Simulation summary

When BaCuScTe2Se (Cmcm) is calculated with r2SCAN+rVV10, the centroid of the Ba-projected phonon DOS is 84 cm-1, the centroid of the Cu-projected phonon DOS is 111 cm-1, the centroid of the Sc-projected phonon DOS is 170 cm-1, the centroid of the Te-projected phonon DOS is 105 cm-1 and the centroid of the Se-projected phonon DOS is 140 cm-1.

When CaVSi2O7 (C2) is calculated with r2SCAN+U and HSE06, the elastic tensor component C44 is 86.5 GPa, the elastic tensor component C55 is 103 GPa, the elastic tensor component C66 is 72.0 GPa, the elastic tensor component C15 is -8.1 GPa, the elastic tensor component C25 is 34.8 GPa and the elastic tensor component C35 is 13.8 GPa.

We ran r²SCAN on yttrium oxytungstate (Y2WO6) (P42/mnm) and found that its vibrational free energy at 50 K is 64 meV atom⁻¹, its vibrational free energy at 100 K is 62 meV atom⁻¹, its vibrational free energy at 200 K is 53 meV atom⁻¹, its vibrational free energy at 298 K is 35 meV atom⁻¹, its vibrational free energy at 600 K is -55 meV atom⁻¹ and its vibrational free energy at 1000 K is -229 meV atom⁻¹.

We ran r²SCAN on CdGeAsP (I212121) and found that its elastic tensor component C44 is 47.3 GPa, its elastic tensor component C55 is 46.4 GPa and its elastic tensor component C66 is 44.7 GPa.

We ran r2SCAN + SOC on n-type conduction in CaInBr3 (Cmcm) and found that its Seebeck coefficient S at T = 300 K and doping concentration 1e+18 cm⁻³ is -417 uV/K, its Seebeck coefficient S at T = 300 K and doping concentration 1e+19 cm⁻³ is -230 uV/K, its Seebeck coefficient S at T = 300 K and doping concentration 1e+20 cm⁻³ is -121 uV/K and its Seebeck coefficient S at T = 300 K and doping concentration 1e+21 cm⁻³ is -79 uV/K.

When n-type conduction in CuHg2AlSe4 (I-4) is calculated with r2SCAN + SOC (remark: The undoped crystal's own electrons and holes change the coefficient by 10 μV/K or more up to 10¹⁸ per cm³ at 600 K and up to 10¹⁹ at 900 K, and the second set's often at heavier doping and lower temperature too. Those values hang on the gap, and on giving electrons and holes the same relaxation time. r2SCAN usually makes a gap too narrow. HSE06 gives these bands a gap of 0.82 eV), the maximum PF/τ at 300 K is 0.66 ×10¹⁰ W/(m K² s), the maximum PF/τ at 600 K is 2.2 ×10¹⁰ W/(m K² s) and the maximum PF/τ at 900 K is 4.5 ×10¹⁰ W/(m K² s).

When Ba3Bi2TeO9 (P-3c1) is calculated with r²SCAN, the energy above the ground-state hull is 0.0 meV atom⁻¹, the cohesion energy is 4.67 eV per atom, the density ρ is 7.39 g/cm3 and the formation enthalpy with spin-orbit coupling is -2.032 eV per atom.

When barium aluminum tantalate (Ba2AlTaO6) (Fm-3m) (evaluated at temperature T = 600 K) is calculated with r²SCAN, the frequency at 50% cumulative lattice thermal conductivity for 100 nm grains is 90 cm-1 and the frequency at 90% cumulative lattice thermal conductivity for 100 nm grains is 341 cm-1.

When Mn2Co3Ga (P-3m1) is calculated with r²SCAN, the percent change in lattice parameter a per 1% change in volume is 0.33 and the linear strain along c (%) per 1% increase in volume is 0.34.

When Gd2HfO5 (Pnma) is calculated with r²SCAN, the gravimetric heat capacity at constant volume (298 K) is 0.279 J/g·K.

We ran r²SCAN on Tl6Si2O7 (P-3) and found that its Frohlich constant for electrons is 2.16, its polaron binding energy for electrons is 68 meV, its polaron effective mass m*_p (electron) is 0.67 m0 and its average energy of the polar longitudinal-optic modes is 31 meV.

We ran r2SCAN + SOC on n-type conduction in La2HfO5 (Pnma) and found that its Seebeck coefficient S at T = 600 K and doping concentration 1e+18 cm⁻³ is -567 uV/K, its Seebeck coefficient S at T = 600 K and doping concentration 1e+19 cm⁻³ is -373 uV/K, its Seebeck coefficient S at T = 600 K and doping concentration 1e+20 cm⁻³ is -204 uV/K and its Seebeck coefficient S at T = 600 K and doping concentration 1e+21 cm⁻³ is -104 uV/K.